{"compound": "C at the Σ5 (001) twist grain boundary in bcc W", "system": "one solute atom per 1.00 nm²", "method": "RPBE", "remark": "the same calculation in r2SCAN missed its lab check", "ΔE_seg for the lowest-energy segregation site, bulk W interstitial reference (negative = attractive) [eV]": -3.42}